Computed values

Compound  Space group  Functional  Calculated VBM–CBM gap [eV]
Sn3Pb3Se2Te4  Cm  DFT-LDA  0.21